DFT results

We ran MACE-MPA-0 (machine-learned potential) on Ca4Au2O (P21/m) and found that its lowest optical phonon at the zone centre (negative if imaginary) is -30.11 cm⁻¹.